We ran DFT-LDA on Pca2₁ Hf0.5Zr0.5O2 with 6.25% Ga on cation sites, compensated by vacancies on 1.56% of O sites (Hf15Zr15Ga2O63 SQS supercell, one configuration, matched to the polar phase's (001) plane at +1% biaxial strain, own lowest-energy orientation) (remark: not checked against measurements) and found that its smallest pseudocubic lattice constant is 4.958 Å, its intermediate edge length of the pseudocubic cell is 5.035 Å and its longest cell edge in the pseudocubic setting is 5.237 Å.

We ran DFT-LDA on vacancy-compensated Al-doped HfO2 (monoclinic, P21/c) with 12.5% Al on cation sites and 3.12% vacancies on O sites (Hf28Al4O62 SQS supercell, one configuration, matched to the polar phase's (111) plane at +2% biaxial strain, own lowest-energy orientation) (remark: not checked against measurements; the monoclinic phase is strongly distorted) and found that its smallest pseudocubic lattice constant is 5.008 Å, its intermediate edge length of the pseudocubic cell is 5.093 Å and its longest cell edge in the pseudocubic setting is 5.373 Å.

When tetragonal Hf0.5Zr0.5O2:Ge (P42/nmc, Ge at 6.25% of cations) (Hf15Zr15Ge2O64 SQS supercell, one configuration, matched to the polar phase's (111) plane at 0% biaxial strain, own lowest-energy orientation) is calculated with r2SCAN meta-GGA (remark: not checked against measurements; the tetragonal cell has distorted in this method), the smallest pseudocubic lattice constant is 5.057 Å, the intermediate edge length of the pseudocubic cell is 5.083 Å and the longest cell edge in the pseudocubic setting is 5.259 Å.

When vacancy-compensated Mg-doped Hf0.5Zr0.5O2 (monoclinic, P21/c) with 6.25% Mg on cation sites and 3.12% vacancies on O sites (fully relaxed Hf15Zr15Mg2O62 supercell, one special quasi-random structure) is calculated with DFT-LDA (remark: not checked against measurements), the smallest pseudocubic lattice constant is 5.078 Å, the intermediate edge length of the pseudocubic cell is 5.124 Å and the longest cell edge in the pseudocubic setting is 5.236 Å.